Simulation summary

Calculations on Cu2GeS3 (space group Imm2) with HSE (remark: doubtful: it includes the strain energy of another functional's geometry) yield an energy relative to the Cmc21 phase of 0.890 meV atom⁻¹.